First-principles data

* gaseous SeMe(CF3), name: methyl(trifluoromethyl)selenium: binary-encounter-Bethe (BEB) theory on G0W0 levels//ωB97X-D3(BJ) (remark: this method missed its lab check) maximum total electron ionization cross section σ_max 11.7 Å²
* oxidation of the Si–Sn bond in the SiGeSn cluster model SiH2(OH)-SnH3 by H2O2 in aqueous solution, 3 further explicit waters, etchant at 1 mol/L, multistep oxidation: r2SCAN-D4/SMD//B3LYP-D4 (remark: this method missed its lab check) Gibbs energy of activation at 25 °C taken as the largest increase from the reactants or any preceding minimum 56.4 kJ mol⁻¹, log10 of the Eyring rate constant per bond (s⁻¹) at 25 °C and 1 M etchant 2.9
* hydroxylated (101) face of α-cristobalite SiO2 with 4.9 OH nm⁻² present as single silanols, band of the antisymmetric B-O stretch of OH bonded to B (one mode per cell) at the reacting site before the step B-O-H* + Hf(NMe2)4 → B-O-Hf(NMe2)3* + HNMe2 (earlier: BCl3 binds at O-H and loses Cl as HCl, then H2O replaces the grafted group's Cl with OH, releasing HCl (twice)), 1.6 nm² cell: DFT-PBEsol (remark: not checked against measurements) integrated IR absorption intensity per cell, polarised along the surface normal 9.1 km/mol
* HfSiO4 in I41/amd, Al-for-Si substitution next to a Ti-for-Hf substitution, charge -1, Cs symmetry, local vibrational mode: the 2nd highest of 2, in a phonon gap: DFT-r2SCAN squared amplitude of the normalised mass-weighted eigenvector on one O atom at a distance of 1.75 Å from the defect Al 0.46, squared amplitude of the normalised mass-weighted eigenvector on one O atom at a distance of 1.73 Å from the defect Al 0.20, mode kinetic energy fraction on the defect Al 0.19
* breaking of the Ti-O bond in a cluster model of TiO2, Ti(OH)F2-OTi(OH)3, on reaction with F⁻ in the aqueous phase, 3 further explicit waters, etchant at 1 mol/L, a path on which the metal first binds the new group: ωB97M-V/SMD//B3LYP-D4 (remark: this method missed its lab check; no saddle was found, so a constrained structure stands in for it; includes the metal's uptake of water; the metal may hold too few waters; forms with a further bridge, which can be much lower, were left out) TS3 electronic energy (Ti-O bond breaks, vs. free reactants) -104.6 kJ mol⁻¹
* gas-phase proton-transfer reaction ScCl3 + CH3SH → Sc(CH3S)Cl2 + HCl: collision-limit rate theory on ωB97M-V//ωB97X-D3(BJ) (remark: this method missed its lab check on rates; no saddle was found, and the real rate may be far lower) decadic logarithm of an upper limit on the probability that a collision results in reaction at 100 °C in the high-pressure limit -10.7, decadic logarithm of an upper limit on the probability that a collision results in reaction at 200 °C in the high-pressure limit -8.5, decadic logarithm of an upper limit on the probability that a collision results in reaction at 300 °C in the high-pressure limit -7.1, decadic logarithm of an upper limit on the probability that a collision results in reaction at 400 °C in the high-pressure limit -6.2
* gas-phase protolysis Ti(N(CH3)2)4 + (CH3)2NNH2 → Ti(CH3N(CH3)NH)(N(CH3)2)3 + HN(CH3)2: transition-state theory with Eckart tunneling on PW6B95-D3(BJ)//ωB97X-D3(BJ) (remark: the same calculation in ωB97M-V missed its lab check on rates) log₁₀[k∞(100 °C)/(cm³ molec⁻¹ s⁻¹)] -22.2, log₁₀[k∞(200 °C)/(cm³ molec⁻¹ s⁻¹)] -21.1, log₁₀[k∞(300 °C)/(cm³ molec⁻¹ s⁻¹)] -20.3, log₁₀[k∞(400 °C)/(cm³ molec⁻¹ s⁻¹)] -19.7
* bare Ti(0001), Cl atom (in Cl2Hf; bonded to Hf, and to 2 Ti of the surface; one of 2 alike) of reacted HfCl4 (split into Cl2Hf (on Ti) and 2 × Cl (on Ti)), coverage 0.84 per nm²: RPBE ΔSCF on r2SCAN+rVV10 geometries (remark: its lab check passed, but had no case like this; other products may be lower) binding energy of the Cl 2p3/2 photoemission line (zero at the Fermi level, calibrated using one measured line) 199.75 eV
* bare TiO2 anatase (101), reaction Si2Cl6 → SiCl3* + SiCl3* (dissociative adsorption; SiCl3 = trichlorosilyl), 1.16 nm² cell: transition-state theory on rev-vdW-DF2//r2SCAN+rVV10 (remark: r2SCAN+rVV10 missed its lab check on barriers) log10 of the reaction rate per free site (s⁻¹) from the gas phase at 1 Torr and 100 °C -7.8, log10 of the reaction rate per free site (s⁻¹) from the gas phase at 1 Torr and 200 °C -6.3, log10 of the reaction rate per free site (s⁻¹) from the gas phase at 1 Torr and 300 °C -5.3, log10 of the reaction rate per free site (s⁻¹) from the gas phase at 1 Torr and 400 °C -4.6, log_10 k(100 °C) for barrier crossing by the adsorbed reactant (k in s⁻¹) -2.7, log_10 k(200 °C) for barrier crossing by the adsorbed reactant (k in s⁻¹) 0.6
* gas-phase oxidative addition RhCp(CO) + SiHCl3 → RhH(SiCl3)Cp(CO): PBE0-D3(BJ)//ωB97X-D3(BJ) (remark: the same calculation in ωB97M-V missed its lab check on transition metals' reaction enthalpies) enthalpy change of the reaction at 298 K -240.2 kJ mol⁻¹
* the reaction Hf(N(CH3)2)3(NH2)(Cp)* + H* → Hf(N(CH3)2)2(NH2)(Cp)* + HN(CH3)2* on Hf/N-terminated HfN(100): RPBE//rev-vdW-DF2 (remark: a much lower path may exist) ΔE‡ from the separately adsorbed reactants 1.84 eV
* Si on Ga's site with added H near the interface of Si3N4 on the polar faces of GaN, 0.8 Å into the GaN from interface 1, the Ga face, (0001), of GaN against Si3N4: DFT-r2SCAN (remark: one site in one model; its depth differs with its charge; not checked against measurements) passivation energy referenced to molecular H2 (negative = exothermic, EF at mid-gap of GaN) -0.70 eV
* monoclinic ZrO2 in P21/c, Cl on O's site next to F on O's site, charge 0, on the O site with 3 Zr at 2.05 to 2.16 Å, atom: Cl with 4 Zr at 2.46 to 3.13 Å, 1 F at 2.59 Å and 8 O at 2.72 to 3.06 Å, part of the defect: HSE06 ΔSCF on r2SCAN geometries (remark: such values missed their lab check, which had only other elements) Cl 2p core-level shift with respect to Cl_O in the +1 charge state -0.43 eV
* Ge-doped 2H-MoS2 (P63/mmc) with 2.08% of S sites substituted (7.7×10²⁰ cm⁻³), bulk layered crystal, periodic array of neutral dopants, at the undoped r2SCAN+rVV10 lattice, no spin-orbit coupling: TASK on r2SCAN+rVV10 geometries (remark: not checked against measurements; one dopant per cell can't show mixed charge states) free carriers per dopant in the host bands 0.00
* non-crystalline Ga-Zn oxide of metal composition Ga:Zn = 1:1, Ga atom (bonded to 4 O; 3.62 Å from the defect) at an O vacancy (charge +2; the missing O was bonded to 2 Ga and 1 Zn; nearest metals Ga at 2.7 Å, Ga at 3.2 Å, Ga at 3.3 Å, Zn at 3.4 Å and Ga at 3.5 Å): HSE06 on r2SCAN geometries (remark: such values missed their lab check; a learned potential made the glass; includes a lasting rearrangement of the glass) ⁷¹Ga NMR quadrupolar coupling parameter C_Q -20.0 MHz
* amorphous In-Ga oxide (In:Ga = 1:5), O atom (bonded to 1 In and 2 Ga; 3.43 Å from the defect) at an O vacancy with two H 4.2 and 7.2 Å away (charge +2; as one H on metal and a hydroxyl; the missing O was bonded to 3 Ga; the metals nearest to the vacant site are Ga at 1.9 Å, Ga at 2.2 Å, Ga at 2.3 Å, Ga at 3.0 Å and Ga at 3.0 Å): HSE06 on r2SCAN geometries (remark: such values missed their lab check; a learned potential made the glass) ¹⁷O quadrupole coupling C_Q (eQV_zz/h) 5.81 MHz